r²SCAN predicts that N on Ge's site next to S on Ge's site in diamond-cubic Ge (space group Fd-3m) (at the measured lattice, charge +1) (remark: such values missed their lab check; one k-point can split like atoms by about 0.3 eV) has an initial-state Ge 2p BE shift vs. the perfect crystal (avg. of 3 atoms, 2.7 Å from defect center) of 0.62 eV, an initial-state Ge 2p BE shift vs. the perfect crystal (avg. of 3 atoms, 3.3 Å from defect center) of 0.81 eV, an initial-state Ge 2p BE shift vs. the perfect crystal (avg. of 5 atoms, 4.0 Å from defect center) of 0.28 eV and an initial-state Ge 2p BE shift vs. the perfect crystal (avg. of 3 atoms, 4.9 Å from defect center) of 0.01 eV.
r²SCAN gives a Ga_Si center in zinc-blende Si0.5Ge0.5 (-1 charge state in the ordered alloy) (remark: such values missed their lab check; one k-point can split like atoms by about 0.3 eV) an initial-state Ge 2p BE shift vs. the perfect crystal (avg. of 4 atoms, 2.4 Å from defect center) of -0.64 eV.
r²SCAN predicts that a V_O center in argutite (GeO2) (charge state 0) (remark: such values missed their lab check) has an initial-state Ge 2p BE shift vs. the perfect crystal (avg. of 2 atoms, 1.8 Å from defect center) of -0.23 eV, a ΔE_B(Ge 2p) w.r.t. perfect bulk (initial-state approx., 1 atom, 2.1 Å from defect center) of 0.35 eV, a ΔE_B(O 1s) w.r.t. perfect bulk (initial-state approx., 1 atom, 2.5 Å from defect center) of -0.31 eV, an initial-state O 1s BE shift vs. the perfect crystal (avg. of 4 atoms, 2.6 Å from defect center) of 0.31 eV, an initial-state O 1s BE shift vs. the perfect crystal (avg. of 4 atoms, 2.7 Å from defect center) of -0.03 eV and an initial-state O 1s BE shift vs. the perfect crystal (avg. of 2 atoms, 2.9 Å from defect center) of -0.04 eV.